Compound, Theory, Remark, Result
Cu adatom on free-standing 1L 1H-MoS2 with one V_Mo point defect, HSE06+rVV10 on r2SCAN+rVV10 geometries, the same calculation in r2SCAN+rVV10 missed its lab check; the saddle is unconfirmed, "ΔE_TS for atom permeation, referenced to the gas-phase atom -5.17 eV; ΔE_TS for passing through the sheet (ref. adatom on pristine sheet) -3.80 eV"
Nb (single atom) / free-standing pristine 1L 1T-TiS2, HSE06+rVV10 on r2SCAN+rVV10 geometries, the same calculation in r2SCAN+rVV10 missed its lab check, "ΔE_TS for atom permeation, referenced to the gas-phase atom -4.44 eV"
"one Ir atom on free-standing pristine monolayer 1H-WSe2, at 2% biaxial tension", rev-vdW-DF2 on r2SCAN+rVV10 geometries, the same calculation in r2SCAN+rVV10 missed its lab check; may not be converged, "ΔE_TS for atom permeation, referenced to the gas-phase atom -2.43 eV"
Cu (single atom) / free-standing pristine 1L 1T-HfS2, r2SCAN+rVV10, this method missed its lab check; may not be converged, "ΔE_TS for atom permeation, referenced to the gas-phase atom -0.15 eV; energy at the through-sheet saddle point with respect to bulk copper 3.99 eV"